First-principles data

Calculations on a neutral In-on-As antisite defect in In2PAs in P-4m2 (32-atom supercell) with DFT-PBE yield a computed gap between filled and empty levels of 0.000 eV. With DFT (LDA), we obtain for Fe4Si3Ge in R3 a computed gap between filled and empty levels of 0.080 eV. With DFT (LDA), we obtain for a vanadium-for-Mo substitution (site 4 of 4) in Mo4S5Te3 in P3m1 (1 of 16 replaced) a computed gap between filled and empty levels of 0.000 eV. Calculations on a neutral Al interstitial in In4GaAlAs6 in P1 (24-atom cell) with PBE+rVV10L yield a computed gap between filled and empty levels of 0.000 eV. Calculations on a neutral Ge interstitial in GeSi3 in R3 (24-atom cell) with DFT-r2SCAN yield a computed gap between filled and empty levels of 0.016 eV. With DFT-PBE, we obtain for TaNbP2 in Imm2 (remark: doubtful) a computed gap between filled and empty levels of 0.049 eV. With HSE03, we obtain for a S-for-Te substitution (site 3 of 3) in tsumoite (BiTe) (1 of 18 replaced) a computed gap between filled and empty levels of 0.048 eV. Calculations on a neutral As-on-Zn antisite defect in RbZn4As3 in P4/mmm (32-atom supercell) with MS2 yield a computed gap between filled and empty levels of 0.000 eV. With DFT (LDA), we obtain for a Ge-for-Sb substitution (next to 3 Al and 1 In) in InAlSb2 in R3m (1 of 14 replaced) a computed gap between filled and empty levels of 0.000 eV. With PBE0, we obtain for Ta substituting for Sn (site 2 of 4) in Sn4S5Se3 in P3m1 (8.33% Ta) (remark: doubtful: the step to a band edge, which was taken from another method's bands, may not hold here) a computed gap between filled and empty levels of 0.000 eV. With DFT-HSE06, we obtain for rhombohedral graphite (C) in R-3m a computed gap between filled and empty levels of 0.058 eV. With DFT-HSE06, we obtain for a neutral missing W atom in 2H-WSe2 (24-atom supercell) (remark: doubtful: the moment doesn't fit the electron count, so bands are partly filled on this k-mesh) a computed gap between filled and empty levels of 0.000 eV, a net spin moment of the cell of 1.5 μB and a largest spin moment on one atom of 0.135 μB.